compound, symmetry, functional, B0 [GPa], lab value
hafnium niobium silicide (HfNb2Si3), "Cmmm, No. 65", PET-OMAD-S (machine-learned potential), 155, -
ZrSiO4, "I-4m2, No. 119", MACE-MPA-0 (machine-learned potential), 184, "ZrSiO4 (zircon, I41/amd): bulk modulus = 227 GPa (single crystal, 298 K, assumed K' of 6.5; data considered anomalous, high-pressure X-ray diffraction)"
Ta-Mo-Re compound TaMoRe2, "P2/m, No. 10", PET-MAD-S 1.6 (machine-learned potential), 207, -
cesium gallium fluoride (CsGaF4), "I-4m2, No. 119", LDA, 29, -